r²SCAN run on Ba2Pd6ZnP (space group R-3m) finished: average Bader charge of Ba = 1.33 e, average Bader charge of Pd = -0.45 e, average Bader charge of Zn = 0.21 e, average Bader charge of P = -0.18 e
r2SCAN+rVV10 run on Ag₂BiCl₅ (space group C2/c, no. 15) finished: volume per atom = 25.7 Å³ per atom
r²SCAN run on Zr₄CoPt (space group P4/mcc, no. 124) finished: volume per atom = 19.3 Å³ per atom
r2SCAN+rVV10 run on Y6Sb3AsSe2 (space group C2/m) finished: imaginary dielectric function ε2 (interband only) at 3 eV = 9.9, imaginary dielectric function ε2 (interband only) at 5 eV = 8.7
r2SCAN + spin-orbit coupling run on CuHgSBr (space group Pmma) finished: spin splitting ΔEVB = 0.00 meV, valence-band linear Rashba/Dresselhaus spin-splitting coefficient = 0.00 eV Å, magnitude of the conduction-band spin splitting = 0.00 meV, spin-splitting coefficient α for conduction electrons = 0.00 eV Å
r²SCAN run on EuCu5 (space group P6/mmm) finished: unscreened Drude plasma energy = 4.98 eV, minimum principal-axis bare plasma energy ħω_p,min = 3.84 eV, Q_LSP (−ε′/ε″) at 633 nm = 0.80, total solar absorptance of an opaque surface = 30 %, daylight transmission at 10 nm thickness = 36 %, spectral width of the hyperbolic regime = 0.00 eV
r²SCAN run on Co₂₁In₂B₆ (space group Fm3̄m, no. 225) finished: free-carrier plasma frequency = 2.94 eV, √⟨v_F²⟩ = 2.00 ×10⁵ m/s, ρ·λ = 15.1 ×10⁻¹⁶ Ω m², spin polarisation of the current = 62 %
r²SCAN run on PbBiO2Br (space group Cmcm) finished: volume per atom = 20.9 Å³ per atom
r2SCAN+rVV10 run on C₁₄H₉Cu₂N₅S₂ (space group P1̄, no. 2) finished: in-plane effective electron mass m*e,∥ = 9.9 mₑ, electron effective mass for density of states calculations = 10 mₑ, effective density of states in the conduction band at 300 K = 8e+20 cm⁻³, splitting between the lowest and second-lowest conduction bands = 0.01 eV, hole mass = 2.9 mₑ, in-plane hole effective mass = 1.9 mₑ
r²SCAN run on YNi₄Al (space group Cmmm, no. 65) finished: B0 = 152 GPa
r2SCAN + spin-orbit coupling run on Cs2ZrBr4Cl2 (space group C2/m) finished: spin splitting ΔEVB = 0.00 meV, valence-band linear Rashba/Dresselhaus spin-splitting coefficient = 0.00 eV Å, magnitude of the conduction-band spin splitting = 0.00 meV, spin-splitting coefficient α for conduction electrons = 0.00 eV Å
HSE run on C₁₆H₁₀Br₂F₄N₆O₂ (space group P1̄, no. 2) finished: calculated energy band gap = 3.97 eV